DFT results

| formula | symmetry | functional | remark | result |
|---|---|---|---|---|
| Sr2TmTaO6 | P21/c, #14 | r2SCAN meta-GGA | - | phonon cut-off frequency ν_max 815 cm-1; average phonon frequency ⟨ω⟩ 299 cm-1; Debye temperature from the first moment of the phonon density of states 574 K; maximum phonon gap width Δω_max 112 cm-1; zero-point energy (ZPE) 55.6 meV atom⁻¹; heat capacity per unit mass at constant volume and 298 K 0.328 J/(g K) |
| KAlTe2 | I4/mcm, #140 | r2SCAN+rVV10 | - | phonon cut-off frequency ν_max 361 cm-1; average phonon frequency ⟨ω⟩ 142 cm-1; Debye temperature from the first moment of the phonon density of states 273 K; maximum phonon gap width Δω_max 104 cm-1; zero-point energy (ZPE) 26.5 meV atom⁻¹; heat capacity per unit mass at constant volume and 298 K 0.294 J/(g K) |
| AuF2 | Cmce | r2SCAN+rVV10 | - | phonon cut-off frequency ν_max 510 cm-1; maximum longitudinal phonon frequency at the Gamma point 510 cm-1; average phonon frequency ⟨ω⟩ 206 cm-1; Debye temperature from the first moment of the phonon density of states 395 K; maximum phonon gap width Δω_max 0 cm-1; zero-point energy (ZPE) 38.3 meV atom⁻¹ |
| K2Zn2Be2Si3O11 | Imma, #74 | r2SCAN meta-GGA | - | phonon cut-off frequency ν_max 1158 cm-1; maximum longitudinal phonon frequency at the Gamma point 1145 cm-1; average phonon frequency ⟨ω⟩ 463 cm-1; Debye temperature from the first moment of the phonon density of states 889 K; maximum phonon gap width Δω_max 25 cm-1; zero-point energy (ZPE) 86.2 meV atom⁻¹ |
| GdAlO3 | R-3c, #167 | r2SCAN meta-GGA | - | phonon cut-off frequency ν_max 776 cm-1; average phonon frequency ⟨ω⟩ 388 cm-1; Debye temperature from the first moment of the phonon density of states 744 K; maximum phonon gap width Δω_max 0 cm-1; zero-point energy (ZPE) 72.1 meV atom⁻¹; heat capacity per unit mass at constant volume and 298 K 0.393 J/(g K) |
| MgGaCrS4 | Imma | r2SCAN meta-GGA | - | phonon cut-off frequency ν_max 423 cm-1; maximum longitudinal phonon frequency at the Gamma point 406 cm-1; average phonon frequency ⟨ω⟩ 241 cm-1; Debye temperature from the first moment of the phonon density of states 462 K; maximum phonon gap width Δω_max 8 cm-1; zero-point energy (ZPE) 44.7 meV atom⁻¹ |
| Ti5Si4 | P41212, #92 | r2SCAN meta-GGA | - | phonon cut-off frequency ν_max 469 cm-1; average phonon frequency ⟨ω⟩ 281 cm-1; Debye temperature from the first moment of the phonon density of states 539 K; maximum phonon gap width Δω_max 15 cm-1; zero-point energy (ZPE) 52.2 meV atom⁻¹; heat capacity per unit mass at constant volume and 298 K 0.543 J/(g K) |
| CsSr(N3)3 | C2/c | r2SCAN meta-GGA | - | phonon cut-off frequency ν_max 2240 cm-1; maximum longitudinal phonon frequency at the Gamma point 2239 cm-1; average phonon frequency ⟨ω⟩ 530 cm-1; Debye temperature from the first moment of the phonon density of states 1018 K; maximum phonon gap width Δω_max 724 cm-1; zero-point energy (ZPE) 98.6 meV atom⁻¹ |
| Rb3AsSe4 | Pnma, #62 | r2SCAN+rVV10 | - | phonon cut-off frequency ν_max 305 cm-1; maximum longitudinal phonon frequency at the Gamma point 305 cm-1; average phonon frequency ⟨ω⟩ 112 cm-1; Debye temperature from the first moment of the phonon density of states 214 K; maximum phonon gap width Δω_max 72 cm-1; zero-point energy (ZPE) 20.8 meV atom⁻¹ |
| CsCuS4 | P212121 | r2SCAN+rVV10 | - | phonon cut-off frequency ν_max 485 cm-1; maximum longitudinal phonon frequency at the Gamma point 485 cm-1; average phonon frequency ⟨ω⟩ 192 cm-1; Debye temperature from the first moment of the phonon density of states 369 K; maximum phonon gap width Δω_max 66 cm-1; zero-point energy (ZPE) 35.7 meV atom⁻¹ |
| Ba2Ti5O9 | Pmm2 | r2SCAN+U | has imaginary modes; may be too low, without LO-TO splitting | phonon cut-off frequency ν_max 737 cm-1 |
| TlCrMo2O8 | Pnma, #62 | r2SCAN+U | - | phonon cut-off frequency ν_max 999 cm-1; maximum longitudinal phonon frequency at the Gamma point 998 cm-1; average phonon frequency ⟨ω⟩ 369 cm-1; Debye temperature from the first moment of the phonon density of states 708 K; maximum phonon gap width Δω_max 330 cm-1; zero-point energy (ZPE) 68.6 meV atom⁻¹ |
| Ba2SrRhO6 | C2/m, #12 | r2SCAN meta-GGA | - | phonon cut-off frequency ν_max 713 cm-1; average phonon frequency ⟨ω⟩ 274 cm-1; Debye temperature from the first moment of the phonon density of states 526 K; maximum phonon gap width Δω_max 66 cm-1; zero-point energy (ZPE) 50.9 meV atom⁻¹; heat capacity per unit mass at constant volume and 298 K 0.371 J/(g K) |
| MgAl2Se4 | I-42m, #121 | r2SCAN+rVV10 | - | phonon cut-off frequency ν_max 439 cm-1; maximum longitudinal phonon frequency at the Gamma point 439 cm-1; average phonon frequency ⟨ω⟩ 208 cm-1; Debye temperature from the first moment of the phonon density of states 399 K; maximum phonon gap width Δω_max 79 cm-1; zero-point energy (ZPE) 38.7 meV atom⁻¹ |
| MnGaSn2S5 | Cmc21, #36 | r2SCAN+rVV10 | may be too low, without LO-TO splitting | phonon cut-off frequency ν_max 382 cm-1 |
| GdGaGe2O7 | P21/c, #14 | r2SCAN meta-GGA | - | phonon cut-off frequency ν_max 910 cm-1; average phonon frequency ⟨ω⟩ 391 cm-1; Debye temperature from the first moment of the phonon density of states 750 K; maximum phonon gap width Δω_max 79 cm-1; zero-point energy (ZPE) 72.7 meV atom⁻¹; heat capacity per unit mass at constant volume and 298 K 0.415 J/(g K) |